Computed values

The reaction N-H* + SiH2(NEt2)2 → N-SiH2(NEt2)* + HNEt2 (first ligand exchange) on NH2-terminated α-cristobalite SiO2(101) (4.9 groups per nm²) (1.63 nm² supercell) was studied in r²SCAN+rVV10 (remark: the surface is metastable, as it has a lower form), where its ZPE(TS) − ZPE(adsorbed reactants) equals -0.05 eV, its ΔZPE‡ relative to the separated reactants equals -0.03 eV, its zero-point correction to the adsorption energy of the unreacted molecule equals 0.01 eV and its change in zero-point energy from isolated reactants to isolated products equals 0.01 eV. Within harmonic transition-state theory on r²SCAN+rVV10//rev-vdW-DF2, the decomposition of Ni(PF3)4* to Ni(PF3)3* + PF3* on CH3-covered Ni/Si-terminated NiSi(111) at 3.9 CH3/nm² (surface cell area 1.54 nm²) (remark: the same calculation in rev-vdW-DF2 missed its lab check on clean surfaces' barriers; the barrier may be too high, as the path starts above the reactants' lowest state; may be too fast, as any rise to the separated fragments isn't counted) is found to have a log₁₀ of the forward rate constant kf (s⁻¹) at 200 °C of -3.0, a log₁₀ of the forward rate constant kf (s⁻¹) at 300 °C of -0.5, a log₁₀ of the forward rate constant kf (s⁻¹) at 400 °C of 1.3 and a log10 of the reactive uptake coefficient at 300 °C, excluding site blocking by the layer of -12.9. the reaction of adsorbed Al(C2H5)2 with adsorbed CuI to form adsorbed Al(C2H5)2I and an adsorbed copper atom on Al/Cu-terminated θ-CuAl2(101) was studied in rev-vdW-DF2 (remark: this method missed its lab check), where its barrier height from the separately adsorbed reactants equals 0.09 eV. the first transition state (TS1) along the pathway by which HF breaks the Ta–O bond of TaO(OH)2-OTaO(OH)2 (a cluster representing Ta2O5) in water (1 further explicit water, etchant at 1 mol/L, a path on which the metal first binds the new group; at this point: Ta-F forms and H transfer) was studied in ωB97M-V/SMD//B3LYP-D4, where its Wiberg bond order between the central Ta and the leaving O equals 0.89, its IAO-derived charge of the tantalum center equals 1.99 e and its IAO charge on the leaving O equals -0.81 e.